Q: What does DFT-PBEsol give for tantalum pentoxide (space group Pmmn, #59) (-3% uniaxial strain parallel to [001])?
A: The electron effective mass is 0.39 m_e.

Task: estimate the DFT-PBE result for Mg2HgS2Se (space group Cm, #8).
Answer: electron effective mass 0.19 m_e

Task: estimate the DFT-PBEsol result for In2GaP3 (space group Imm2, #44).
Answer: electron effective mass 0.07 m_e

Q: What does DFT-r2SCAN give for Cu4ICl3 (space group P-43m, #215) (-3% (111) biaxial strain)?
A: The electron effective mass is 0.26 m_e.

Q: What does DFT (LDA) give for Na2PtO2 (space group Immm, #71) (-2.4% (001) biaxial strain)?
A: The electron effective mass is 0.82 m_e.

Q: What does mBJ give for CdZn2S2Se (space group P3m1, #156) (cell parameters taken from MgZn2S2Se)?
A: The electron effective mass is 0.24 m_e.

Task: estimate the GLLB-SC result for Pb3ZrTi2O9 (space group Pmm2, #25) (remark: doubtful).
Answer: electron effective mass 1.56 m_e

Task: estimate the GLLB-SC result for cubic perovskite barium zirconate ([111] axis strained by +2.4%, remaining dimensions unchanged).
Answer: electron effective mass 0.59 m_e

Task: estimate the DFT-r2SCAN result for Cd4Hg2S3Se3 (space group P3m1, #156).
Answer: electron effective mass 0.06 m_e

Q: What does DFT-PBE give for SnSiO4 (space group Cmmm, #65) (under +1.5% shear between [010] and [100])?
A: The electron effective mass is 0.27 m_e.

Task: estimate the DFT-PBEsol result for a 2D sheet of Hf3ZrSe8.
Answer: electron effective mass 0.32 m_e

Q: What does DFT-r2SCAN give for Sr2HfPbO6 (space group Fm-3m, #225)?
A: The electron effective mass is 0.34 m_e.

Task: estimate the r2SCAN+rVV10 result for Ga2Al2GeO8 (space group C2/m).
Answer: electron effective mass 0.35 m_e

Task: estimate the AM05 result for lead indium niobate (space group Amm2, #38).
Answer: electron effective mass 0.85 m_e

Task: estimate the BLYP result for Ge3SeTe2 (space group C2/m, #12) (remark: doubtful).
Answer: electron effective mass 0.08 m_e

Q: What does DFT-r2SCAN give for Ga4Al4P3As5 (space group Pm, #6)?
A: The electron effective mass is 0.19 m_e.